PBE0-D3(BJ)/SMD//B3LYP-D4 with no outer waters run on aqueous-phase association [Si(C3H3O4)(OH)3] + C3H4O4 ⇌ [Si(C3H2O4)(C3H3O4)(OH)(H2O)2], ligand, in any protonation state: malonate (remark: not checked against measurements, and ωB97M-V/SMD's mean absolute error on binding constants is 8.1 log units) finished: log10 of the equilibrium constant at 25 °C = -9.6
ωB97M-V/SMD//B3LYP-D4 with 12 explicit outer waters run on the aqueous equilibrium [WO2(OH)2(H2O)2] + Cl⁻ + H⁺ ⇌ [WO2Cl(OH)(H2O)2] + H2O (remark: not checked against measurements, and ωB97M-V/SMD's mean absolute error on binding constants is 1.8 log units) finished: log10 of the equilibrium constant at 25 °C = -2.5, standard Gibbs energy of reaction at 25 °C = 14.1 kJ/mol
ωB97M-V/SMD//B3LYP-D4 with 12 explicit outer waters plus a DLPNO-CCSD(T) correction found without them run on equilibrium in water between reactants [TaF4(OH)2]⁻ + HF and products [TaF5(OH)]⁻ + H2O (remark: not checked against measurements, and ωB97M-V/SMD's mean absolute error on binding constants is 1.8 log units) finished: log10 of the equilibrium constant at 25 °C = 3.4
LC-ωPBE-D3(BJ)/SMD//B3LYP-D4 with no outer waters and a literature proton hydration energy run on addition of H⁺ and NO3⁻ to [Ti(OH)4(H2O)2](aq) with loss of H2O to produce [TiO(NO3)(OH)(H2O)3](aq), ligand, in any protonation state: nitrate (remark: not checked against measurements, and ωB97M-V/SMD's mean absolute error on binding constants is 8.1 log units) finished: log10 of the equilibrium constant at 25 °C = 5.2
DLPNO-CCSD(T)/CBS//B3LYP-D4 plus ωB97M-V/SMD solvation with no outer waters run on equilibrium in water between reactants [Sb(OH)4]⁻ + H3PO4 and products [Sb(HPO4)(OH)2(H2O)]⁻ + H2O, ligand, in any protonation state: phosphate (remark: not checked against measurements, and ωB97M-V/SMD's mean absolute error on binding constants is 8.1 log units) finished: log10 of the equilibrium constant at 25 °C = 15.5
r2SCAN-D4/SMD//B3LYP-D4 with no outer waters run on the aqueous equilibrium [NbF4(OH)(H2O)] + HF ⇌ [NbF5(H2O)2] (remark: not checked against measurements, and ωB97M-V/SMD's mean absolute error on binding constants is 8.1 log units) finished: log10 of the equilibrium constant at 25 °C = 3.4
LC-ωPBE-D3(BJ)/SMD//B3LYP-D4 with no outer waters run on aqueous-phase complexation reaction Hf(OH)4(H2O)2 + C5H8O2 ⇌ Hf(C5H7O2)(OH)3(H2O) + 2 H2O, ligand, in any protonation state: acetylacetonate (remark: not checked against measurements, and ωB97M-V/SMD's mean absolute error on binding constants is 8.1 log units) finished: log10 of the equilibrium constant at 25 °C = 7.1
ωB97M-V/C-PCM//B3LYP-D4 with no outer waters run on aqueous-phase complexation reaction WO2(OH)2(H2O)2 + C6H8O7 ⇌ WO(C6H6O7)(OH)2 + 3 H2O, ligand, in any protonation state: citrate (remark: not checked against measurements, and ωB97M-V/SMD's mean absolute error on binding constants is 8.1 log units) finished: log10 of the equilibrium constant at 25 °C = 8.8